Calculated properties

Calculations on rhombohedral LiRhS2 [R-3m] with GGA-PBEsol (remark: doubtful) yield a mean electron effective mass of 0.73 electron masses.
Calculations on BeZnSnGeP4 [Aem2] with r²SCAN yield a mean electron effective mass of 0.25 electron masses.
With DFT-LDA, we obtain for triclinic C6Al2Cl10N2S4 [P-1] (under an applied pressure of 0.5 GPa) a mean electron effective mass of 1.40 electron masses.
Calculations on tetragonal AuGaCl4 [I-4] with r²SCAN yield a mean electron effective mass of 0.47 electron masses.
Calculations on cubic Na3CaYSe4 [P-43m] with GGA-PBEsol yield a mean electron effective mass of 0.37 electron masses.
With N12-SX, we obtain for tetragonal Na2InAlSe4 [I-4] a mean electron effective mass of 0.26 electron masses.
With rev-vdW-DF2, we obtain for rhombohedral SnGe3O6 [R3] (remark: doubtful) a mean electron effective mass of 1.30 electron masses.
With r²SCAN, we obtain for monoclinic Sc4AsP3S8Se8 [C2] a mean electron effective mass of 1.20 electron masses.
With HSE, we obtain for hexagonal CaPtO3 [P6_3mc] a mean electron effective mass of 2.59 electron masses.
With HSE, we obtain for monoclinic KCN5O2 [Cc] ((001)-plane biaxial strain: -1%) (remark: doubtful) a mean electron effective mass of 5.72 electron masses.
Calculations on triclinic C6H6N4O2 [P-1] ((001)-plane biaxial strain: -3%) with HISS (remark: doubtful) yield a mean electron effective mass of 2.18 electron masses.
Calculations on tetragonal HoSb2O4I [P4/mmm] with r²SCAN yield a mean electron effective mass of 0.21 electron masses.
With r2SCAN+rVV10, we obtain for orthorhombic Nb2Se5 [Pmmn] a mean electron effective mass of 0.51 electron masses.
Calculations on orthorhombic LiAgScAlSe4 [Aem2] with GGA-PBEsol yield a mean electron effective mass of 0.34 electron masses.
Calculations on HfTi3O8 [C2/m] with revTPSS (remark: doubtful) yield a mean electron effective mass of 0.92 electron masses.
With GGA-PBEsol, we obtain for tetragonal Cs2TlCl5 [I4mm] ([110] axis strained by +1.5%, remaining dimensions unchanged) a mean electron effective mass of 0.63 electron masses.
With rev-vdW-DF2, we obtain for ScInTe3 [Cmc21] a mean electron effective mass of 0.43 electron masses.
With GGA-PBEsol, we obtain for monoclinic Ca2GeS3 [C2/c] a mean electron effective mass of 0.56 electron masses.
With DFT-LDA, we obtain for rhombohedral CdZn3S3Te [R3m] a mean electron effective mass of 0.14 electron masses.
Calculations on RbY2TlSe4 [P-6m2] (+1% biaxial strain in the (11-20) plane) with r²SCAN (remark: doubtful) yield a mean electron effective mass of 0.73 electron masses.
Calculations on orthorhombic CH4N2Te [P2_12_12] with TASK yield a mean electron effective mass of 1.22 electron masses.
Calculations on ScHSSe [Cmc21] with rev-vdW-DF2 yield a mean electron effective mass of 0.91 electron masses.
Calculations on 1T-HfS2 (under uniaxial strain of -2% in the [0001] direction) with TASK yield a mean electron effective mass of 0.63 electron masses.
With LAK, we obtain for triclinic Ag2CuPO4 [P1] (under uniaxial strain of +0.8% in the [001] direction) a mean electron effective mass of 0.86 electron masses.
With r2SCAN+D3(BJ), we obtain for triclinic C10H10O4S2 [P-1] (under an applied pressure of 4 GPa) a mean electron effective mass of 1.31 electron masses.
With GGA-PBEsol, we obtain for rhombohedral NiPtF6 [R-3] (remark: doubtful) a mean electron effective mass of 4.69 electron masses.
Calculations on C12H24N2S2 [P-1] (at 4.5 GPa) with HSE06+D3(BJ) yield a mean electron effective mass of 2.21 electron masses.
Calculations on tetragonal Hg3Zn2S5 [I-4m2] ([001] axis strained by +1%, remaining dimensions unchanged) with r²SCAN yield a mean electron effective mass of 0.08 electron masses.
With DFT-LDA, we obtain for tetragonal ZnCdTe2 [P-4m2] (under uniaxial strain of -1.5% in the [110] direction) a mean electron effective mass of 0.06 electron masses.
Calculations on Bi2WO6 [C2/m] (-2% biaxial strain in the (100) plane) with r²SCAN yield a mean electron effective mass of 2.02 electron masses.
With GGA-PBEsol, we obtain for trigonal SrPb2Te3 [P-3m1] a mean electron effective mass of 0.16 electron masses.
With MS2, we obtain for trigonal Sr2MgSe3 [P-3m1] a mean electron effective mass of 0.41 electron masses.